Computed values

In the lab, bulk ZnO (wurtzite, P63mc) shows a band gap of 3.2 eV. Calculations on the (110) face of ZnO (I4/m) (5.8 Å film) with GW (G₀W₀@PBEsol) yield a calculated minimum direct band gap of 4.037 eV.
With HSE06, we obtain for the (010) surface of InCdBr3 (Pnma) (8.1 Å film) a calculated minimum direct band gap of 3.847 eV.
Calculations on the (010) face of BaI₂O₆ (C2/c) (7.9 Å film) with r²SCAN yield a calculated minimum direct band gap of 4.018 eV.
With HISS, we obtain for the (100) surface of In3N2P (Imm2) (7.4 Å film) a calculated minimum direct band gap of 1.948 eV.
With r²SCAN, we obtain for the (100) face of Mg₂Zn₃S₄Se (I4̄m2) (5.8 Å film) a calculated minimum direct band gap of 2.747 eV.
Calculations on the (112̄0) face of KLi₂AcBi₂ (P3̄m1) (7.3 Å film) with r²SCAN yield a calculated minimum direct band gap of 0.820 eV.
With HSE06@PBE, we obtain for a 2D form of In₃GaSe₄ (Pm) (1 layer) a calculated minimum direct band gap of 2.380 eV.
Calculations on the (110) face of KHS (Pmc2₁) (4.1 Å film) with LDA yield a calculated minimum direct band gap of 2.904 eV.